crystal & symmetry & functional & wire-grid polarizer extinction ratio at 193 nm [dB] & WGP transmission T (λ = 193 nm) [%] \\
\hline
GeAs4Se4 & P-3m1 & Meep, on r2SCAN+D4 & 8.1 & 24 \\
rhombohedral barium titanium oxide & R3m, #160 & Meep, on r2SCAN with the gap of HSE06 & 22.0 & 28 \\
SbTeS$_{3}$ & P2$_{1}$/m, #11 & Meep, on r2SCAN+rVV10 & 14.6 & 26 \\
Ba$_{2}$Rh$_{3}$Sn & R$\bar{3}$m, #166 & Meep, on r2SCAN+rVV10 & 14.7 & 25 \\